Simulation summary

Q: What does hybrid DFT (HSE06) give for Y3Al (space group Pm-3m)?
A: The calculated band gap is 0.00 eV.

Task: estimate the PET-OMat-S (machine-learned potential) result for a HfTe(11-20) slab (space group P-6m2) (9.2 Å thick layer).
Answer: E_surf 0.92 J/m²

Q: What does r2SCAN+SOC give for a Pb atom occupying an In lattice site in BaCa2Mg2In2 (space group R-3m) (substitution level 1/8)?
A: The substitution energy is -0.56 eV.

Q: What does N12-SX give for a BaAgBi(11-20) slab (space group P-6m2) (12.2 Å thick layer)?
A: The calculated band gap is 0.00 eV.

Task: estimate the DFT-PBEsol result for a (0001)-oriented film of Mn3Co (t ≈ 8 Å, outermost Co atoms replaced with Ru).
Answer: near-Fermi-level density of states (DOS, window half-width ≈ 0.2 eV) 1.050 states/eV per atom

Q: What does DFT (r2SCAN) give for Pb4MgSe4S (space group I4)?
A: The volume per atom is 27.5 Å³ per atom.

Q: What does DFT (LDA) give for CaHfZrIr2 (space group I-4m2)?
A: The volume per atom is 21.1 Å³ per atom.

Q: What does hybrid DFT (HSE06) give for the (11-20) surface of CuInO3 (space group R3m) (5.1 Å film)?
A: The calculated minimum vertical band gap is 1.436 eV.